Computed values

| formula | case | theory | remark | axial component (A$_∥$ − A$_{iso}$)/2 of the ¹⁹⁵Pt hyperfine tensor [MHz] |
|---|---|---|---|---|
| zinc-blende GaP | substitutional platinum impurity at the gallium site, charge +1, spin 1, about Cs symmetry, nucleus: Pt with 4 P at 2.31 to 2.34 Å, part of the defect and with the most spin | HSE06 hybrid DFT | transition-metal guests' couplings missed their lab check; the ground state is unsure; the orbital term is left out, and may be large | -116 |